With PET-OMat-S+D3(BJ) (machine-learned potential), we obtain for monoclinic Ga₂Al₅As₇ [C2] (+1.5% biaxial strain in the (100) plane) a strain energy of 3.850 meV/atom and an avg. in-plane stress (+ = tension) of 1.750 GPa.

Calculations on monoclinic zirconia [P2₁/c] (+3% biaxial strain in the (001) plane, other dimensions held) with DFT-PBEsol yield a strain energy of 30.91 meV/atom and an avg. in-plane stress (+ = tension) of 13.24 GPa.

With PET-OMat-S+D3(BJ) (machine-learned potential), we obtain for trigonal WMoS₃Se [P3m1] (-4.5% uniaxial strain along [0001]) a strain energy of 8.156 meV/atom and a stress along the uniaxial loading direction (positive for tension) of -3.553 GPa.

With PET-MAD-S 1.6 (machine-learned potential), we obtain for tetragonal Sc₃In₂N₅ [I4/mmm] (+1.5% biaxial strain in the (001) plane) a strain energy of 5.584 meV/atom and an avg. in-plane stress (+ = tension) of 4.853 GPa.

With PET-MAD-S 1.6 (machine-learned potential), we obtain for hexagonal TaZn₂ [P6₃/mmc] (-1% biaxial strain in the (0001) plane) a strain energy of 2.252 meV/atom and an avg. in-plane stress (+ = tension) of -2.487 GPa.

Calculations on tetragonal Mo₅As₄ [I4/m] (+2.25% shear strain between [100] and [001]) with CHGNet 0.3.0 (machine-learned potential) yield a strain energy of 0.480 meV/atom and a shear stress τ of 0.387 GPa.

With PET-OMAD-S (machine-learned potential), we obtain for Ga6InAlN8 [P-42m] (+1% biaxial strain in the (001) plane, other dimensions held) a strain energy of 2.775 meV/atom and an avg. in-plane stress (+ = tension) of 3.693 GPa.

Calculations on Ti [P6/mmm] (-1.6% biaxial strain in the (11-20) plane) with GFN1-xTB (tight binding) yield a strain energy of 6.648 meV/atom and an avg. in-plane stress (+ = tension) of -4.095 GPa.

Calculations on hexagonal close-packed ruthenium (+1% biaxial strain in the (0001) plane) with EAM (force field) yield a strain energy of 2.701 meV/atom and an avg. in-plane stress (+ = tension) of 1.732 GPa.

Calculations on monoclinic YInAlN₃ [P2₁] (+2.4% shear strain between [100] and [010]) with DFT-PBE yield a strain energy of 1.724 meV/atom and a shear stress τ of 1.571 GPa.

Calculations on tetragonal Ge₅SiN₈ [I-4] (+4.5% shear strain between [100] and [001]) with MACE-MPA-0 (machine-learned potential) yield a strain energy of 9.445 meV/atom and a shear stress τ of 5.918 GPa.

Calculations on rhombohedral PbZnSe₂ [R-3m] (-1.2% biaxial strain in the (0001) plane) with SevenNet-l3i5 (machine-learned potential) yield a strain energy of 1.882 meV/atom and an avg. in-plane stress (+ = tension) of -1.049 GPa.